First-principles data

DFT-r2SCAN run on stannite Ag2CdGeSe4 finished: density = 5.62 g/cm³, energy above competing phases = 10 meV/atom
DFT-r2SCAN run on tetragonal SrPd2As2 in I4/mmm, tetragonal finished: density = 7.52 g/cm³, energy above competing phases = 1 meV/atom, cohesive energy = 3.99 eV/atom, states at Fermi level = 0.37 per eV per atom